Calculated properties

Within RPBE//rev-vdW-DF2, the reaction CH3CH2I* → C2H5* + I* on Ru(0001) precovered with 1.3 hfac per nm² (1.59 nm² cell, hfac: hexafluoroacetylacetonate) (remark: any barrier to entering the layer is left out; further bonds break past the saddle) is found to have an Ea,app (from the gas-phase reactant) of -0.33 eV.